We ran HSE06+D3(BJ) on W2SnS8 in P-3m1, no. 164 and found that its calculated band gap is 0.00 eV. When Al6Zn2Fe in P-62m, no. 189 (+1% (0001) biaxial strain) is calculated with SCAN, the density of states N(E) averaged over approximately EF ± 0.2 eV is 0.413 states/eV per atom.